crystal  symmetry  theory  remark  heat of formation [eV atom⁻¹]
monoclinic ZrSnS₄  P2/m, #10  PET-MAD-S 1.6+D3(BJ) (machine-learned potential)  -  -1.21
orthorhombic Ta₂S₅  Pmmn, #59  revPBE  doubtful: it includes the strain energy of another functional's geometry  -0.66
monoclinic In₄P₃Cl₃  Cm, #8  GGA-PBEsol  -  -0.49
orthorhombic BaCd₂S₃  Cmmm, #65  GGA-PBE  doubtful: it includes the strain energy of another functional's geometry  -0.88
Fe₂AlB₂ MAB phase  -  GGA-PBEsol  -  -0.44
trigonal Sn₂S₂SeTe  P3m1, #156  PBE+D3(BJ)  -  -0.16
BaHfS3  P3m1  r²SCAN  doubtful: it includes the strain energy of another functional's geometry  -1.82
tetragonal Pd₃P  I4̄, #82  GGA-PBE  doubtful: it includes the strain energy of another functional's geometry  -0.40